| compound | symmetry | method | result |
|---|---|---|---|
| Ba2Zn5Ga3 | P-4m2 | r²SCAN | orbital-resolved DOS at E$_F$ for Ba 5d (eV⁻¹ per Ba atom) 0.96; orbital-resolved DOS at E$_F$ for Zn 3d (eV⁻¹ per Zn atom) 0.009; orbital-resolved DOS at E$_F$ for Ga 4s (eV⁻¹ per Ga atom) 0.053; orbital-resolved DOS at E$_F$ for Ga 4p (eV⁻¹ per Ga atom) 0.46 |
| CrY$_2$N$_3$ | Immm | r²SCAN | orbital-resolved DOS at E$_F$ for Y 4d (eV⁻¹ per Y atom) 0.078; orbital-resolved DOS at E$_F$ for Cr 3d (eV⁻¹ per Cr atom) 0.45; orbital-resolved DOS at E$_F$ for N 2p (eV⁻¹ per N atom) 0.12 |
| ScZrFeRu | F-43m | r²SCAN | orbital-resolved DOS at E$_F$ for Sc 3d (eV⁻¹ per Sc atom) 0.21; orbital-resolved DOS at E$_F$ for Zr 4d (eV⁻¹ per Zr atom) 0.29; orbital-resolved DOS at E$_F$ for Fe 3d (eV⁻¹ per Fe atom) 0.60; orbital-resolved DOS at E$_F$ for Ru 4d (eV⁻¹ per Ru atom) 0.24 |
| Pt$_2$RuLa$_4$ | Pbam | r²SCAN | orbital-resolved DOS at E$_F$ for La 5d (eV⁻¹ per La atom) 0.71; orbital-resolved DOS at E$_F$ for La 4f (eV⁻¹ per La atom) 0.061; orbital-resolved DOS at E$_F$ for Ru 4d (eV⁻¹ per Ru atom) 0.10; orbital-resolved DOS at E$_F$ for Pt 5d (eV⁻¹ per Pt atom) 0.082 |
| MgCu4Sn-type Ni$_4$MgGd | - | r²SCAN | orbital-resolved DOS at E$_F$ for Gd 5d (eV⁻¹ per Gd atom) 0.21; orbital-resolved DOS at E$_F$ for Gd 4f (eV⁻¹ per Gd atom) 0.019; orbital-resolved DOS at E$_F$ for Ni 3d (eV⁻¹ per Ni atom) 0.58 |
| Ga$_5$Zn$_6$Mg$_3$ | Pmmn | r²SCAN | orbital-resolved DOS at E$_F$ for Zn 3d (eV⁻¹ per Zn atom) 0.009; orbital-resolved DOS at E$_F$ for Ga 4s (eV⁻¹ per Ga atom) 0.050; orbital-resolved DOS at E$_F$ for Ga 4p (eV⁻¹ per Ga atom) 0.28 |
| Sr4Au2N | I4/mmm | r²SCAN | orbital-resolved DOS at E$_F$ for Sr 4d (eV⁻¹ per Sr atom) 0.39; orbital-resolved DOS at E$_F$ for Au 5d (eV⁻¹ per Au atom) 0.020; orbital-resolved DOS at E$_F$ for N 2p (eV⁻¹ per N atom) 0.18 |
| Co$_2$MnSc$_2$ | Immm | r²SCAN | orbital-resolved DOS at E$_F$ for Sc 3d (eV⁻¹ per Sc atom) 0.51; orbital-resolved DOS at E$_F$ for Mn 3d (eV⁻¹ per Mn atom) 0.50; orbital-resolved DOS at E$_F$ for Co 3d (eV⁻¹ per Co atom) 0.54 |
| Ni8Al2Sb | C2/m | r²SCAN | orbital-resolved DOS at E$_F$ for Ni 3d (eV⁻¹ per Ni atom) 0.87; orbital-resolved DOS at E$_F$ for Al 3p (eV⁻¹ per Al atom) 0.28; orbital-resolved DOS at E$_F$ for Sb 5s (eV⁻¹ per Sb atom) 0.088; orbital-resolved DOS at E$_F$ for Sb 5p (eV⁻¹ per Sb atom) 0.30 |
| Cd$_2$Yb$_3$Li | P-3m1 | r²SCAN | orbital-resolved DOS at E$_F$ for Yb 5d (eV⁻¹ per Yb atom) 0.90; orbital-resolved DOS at E$_F$ for Yb 4f (eV⁻¹ per Yb atom) 0.87; orbital-resolved DOS at E$_F$ for Cd 4d (eV⁻¹ per Cd atom) 0.011 |
| Ag$_{15}$Mg$_2$Sr$_2$ | R-3m | r²SCAN | orbital-resolved DOS at E$_F$ for Sr 4d (eV⁻¹ per Sr atom) 0.58; orbital-resolved DOS at E$_F$ for Ag 4d (eV⁻¹ per Ag atom) 0.043 |
| antiperovskite AgFe$_3$N | - | r²SCAN | orbital-resolved DOS at E$_F$ for Fe 3d (eV⁻¹ per Fe atom) 0.74; orbital-resolved DOS at E$_F$ for Ag 4d (eV⁻¹ per Ag atom) 0.055; orbital-resolved DOS at E$_F$ for N 2p (eV⁻¹ per N atom) 0.054 |
| Au$_2$Ca$_2$Ge | C2/c | r²SCAN | orbital-resolved DOS at E$_F$ for Ca 3d (eV⁻¹ per Ca atom) 0.24; orbital-resolved DOS at E$_F$ for Au 5d (eV⁻¹ per Au atom) 0.048; orbital-resolved DOS at E$_F$ for Ge 4s (eV⁻¹ per Ge atom) 0.045; orbital-resolved DOS at E$_F$ for Ge 4p (eV⁻¹ per Ge atom) 0.21 |
| AlGa$_2$Ca$_8$ | C2/m | r²SCAN | orbital-resolved DOS at E$_F$ for Ca 3d (eV⁻¹ per Ca atom) 0.25; orbital-resolved DOS at E$_F$ for Ga 4s (eV⁻¹ per Ga atom) 0.004; orbital-resolved DOS at E$_F$ for Ga 4p (eV⁻¹ per Ga atom) 0.13; orbital-resolved DOS at E$_F$ for Al 3p (eV⁻¹ per Al atom) 0.13 |
| PtYSi$_3$ | I4mm | r²SCAN | orbital-resolved DOS at E$_F$ for Y 4d (eV⁻¹ per Y atom) 0.35; orbital-resolved DOS at E$_F$ for Pt 5d (eV⁻¹ per Pt atom) 0.14; orbital-resolved DOS at E$_F$ for Si 3p (eV⁻¹ per Si atom) 0.21 |
| CsCl-type RhMn | - | r²SCAN | orbital-resolved DOS at E$_F$ for Mn 3d (eV⁻¹ per Mn atom) 0.34; orbital-resolved DOS at E$_F$ for Rh 4d (eV⁻¹ per Rh atom) 1.08 |